Calculations on WMoSi3C5 in R3m with PBEsol yield an electronic DOS in a window of about ±0.2 eV centered on the Fermi energy of 0.330 states/eV per atom.
Calculations on ordered Hg0.2Zn0.8Se0.6Te0.4 in Imm2 with PET-OMat-S (machine-learned potential) (remark: without LO-TO splitting) yield a highest-frequency Γ mode without LO–TO splitting of 207 cm^-1.
With rVV10, we obtain for SrBi2O4 in C2/m (uniaxially strained by -1% along [001]) a V/N of 18.4 Å3/atom.
With r²SCAN+SOC, we obtain for VCu in Cmmm (constrained to the VIr lattice) an electronic DOS in a window of about ±0.2 eV centered on the Fermi energy of 1.284 states/eV per atom and a Fermi-surface average of vF of 1.892 10⁵ m/s.